| crystal | space group | theory | result |
|---|---|---|---|
| Cu3NiTe4 | P-43m | r²SCAN | mass density 6.585 g cm⁻³; average nearest-neighbor distance 2.528 Å; lattice constant a 5.765 Å; ⟨dNN⟩ (Ni site, 10-fold coordination) 2.758 Å |
| tetragonal Co2MnPd | P4/nmm, no. 129 | GGA-PBEsol | mass density 9.828 g cm⁻³; average nearest-neighbor distance 2.435 Å; lattice constant a 2.784 Å; unit-cell edge length c 12.17 Å; ⟨dNN⟩ (Mn site, 12-fold coordination) 2.526 Å |